Calculated properties

Formula; Symmetry; Functional; Energy of formation [eV/atom]
B3PAsSb; P3m1; PBE+D3; 0.08